DFT results

According to r2SCAN+rVV10, a surface Hf atom (bonded to 5 O, and to O of the adsorbate; 0.9 Å below the adsorbate-free surface's top heavy atom) beside reacted acetic acid (split into C2H3O (on Hf and O) and OH (on Hf)) on clean monoclinic HfO2(001) surface (surface coverage 0.95 nm⁻²) (remark: the surface is metastable, as it has a lower form; other products may be lower) has a Hf-O bond length (min) of 2.04 Å, a d_max(Hf–O) of 2.25 Å and a Hf(surface)-O(adsorbate) bond distance of 2.11 Å.